DFT results

TlLa3O5 (R-3m) was studied in r²SCAN, where its magnetic moment equals 0.0 μB/atom.

ordered OsGe0.5Si0.5 (P2_1) was studied in r²SCAN, where its magnetic moment equals 0.0 μB/atom.

Within r²SCAN, IrPd7Bi2Sb6 (P-3m1) is found to have a magnetic moment of 0.0 μB/atom.

Within r²SCAN+rVV10, Sr3Mg2RuO3 (P4/nmm) is found to have a magnetic moment of 0.0 μB/atom.

Within r²SCAN, NbFeAl2 (Pbam) (remark: the magnetic order is undecided) is found to have a magnetic moment of 0.0 μB/atom.

chalcopyrite GaSb0.5As0.5 was studied in r²SCAN+rVV10, where its magnetic moment equals 0.0 μB/atom.

Within r²SCAN, NaB4C2N3 (C2/c) is found to have a magnetic moment of 0.0 μB/atom.

GaAl5Se6 (C2/m) was studied in r²SCAN+rVV10, where its magnetic moment equals 0.0 μB/atom.

YCu2ScTeSe3 (P6_3mc) was studied in HSE06, where its magnetic moment equals 0.0 μB/atom.

Within r²SCAN, MgGaAl2 (P4/mmm) is found to have a magnetic moment of 0.0 μB/atom.

ZnAl2 (P-3m1) was studied in r²SCAN, where its magnetic moment equals 0.0 μB/atom.

Within PBEsol, Rb3Y18Sn4Se17 (C2/m) is found to have a magnetic moment of 0.0 μB/atom.